With GGA-PBEsol, we obtain for Ti5MoCo4 [P4/mmm] (-1.5% biaxial strain in the (110) plane) a density of states N(E) averaged over approximately EF ± 0.2 eV of 0.962 states/eV per atom, a strain energy of 4.838 meV/atom and a mean in-plane normal stress in the tension-positive convention of -4.350 GPa. Calculations on tetragonal AuCoP [P4/nmm] with WC yield a density of states N(E) averaged over approximately EF ± 0.2 eV of 1.009 states/eV per atom. Calculations on hexagonal AuCu6Ge [P-6m2] with r²SCAN-L yield a density of states N(E) averaged over approximately EF ± 0.2 eV of 0.320 states/eV per atom. With HISS+SOC, we obtain for orthorhombic GeTe [Cmcm] a density of states N(E) averaged over approximately EF ± 0.2 eV of 0.107 states/eV per atom. With DFT-LDA, we obtain for Mo2GaC MAX phase [P63/mmc] (-1% biaxial strain in the (0001) plane) a density of states N(E) averaged over approximately EF ± 0.2 eV of 0.527 states/eV per atom, a strain energy of 1.870 meV/atom and a mean in-plane normal stress in the tension-positive convention of -2.422 GPa. With HSE06 hybrid DFT, we obtain for YTi3 [Cmcm] a density of states N(E) averaged over approximately EF ± 0.2 eV of 0.628 states/eV per atom. Calculations on tetragonal Ba4PSn [P4/mmm] (in the Sr4SnP lattice) with DFT-LDA yield a density of states N(E) averaged over approximately EF ± 0.2 eV of 0.716 states/eV per atom. With r²SCAN+D3(BJ), we obtain for trigonal NbS3TeZr [P3m1] a density of states N(E) averaged over approximately EF ± 0.2 eV of 0.524 states/eV per atom, a Voigt–Reuss–Hill shear modulus of 27.06 GPa, a polycrystalline Young's modulus (Hill) of 65.93 GPa, an elastic stiffness c11 of 134.9 GPa, an elastic stiffness c12 of 28.60 GPa and an elastic stiffness c13 of 8.90 GPa. With HSE06 hybrid DFT, we obtain for orthorhombic NiPY2 [Amm2] a density of states N(E) averaged over approximately EF ± 0.2 eV of 0.538 states/eV per atom and a mean Fermi velocity ⟨vF⟩ of 3.319 10⁵ m/s. With r²SCAN+D3(BJ)+SOC, we obtain for rhombohedral CCu2Sc2 [R-3m] (in the Sc2Ag2C lattice) a density of states N(E) averaged over approximately EF ± 0.2 eV of 0.425 states/eV per atom. Calculations on Pt2Pd2Mg [Immm] with r²SCAN-L yield a density of states N(E) averaged over approximately EF ± 0.2 eV of 0.951 states/eV per atom. Calculations on L12 Al3Nb with r²SCAN+SOC yield a density of states N(E) averaged over approximately EF ± 0.2 eV of 0.500 states/eV per atom and a mean Fermi velocity ⟨vF⟩ of 5.542 10⁵ m/s.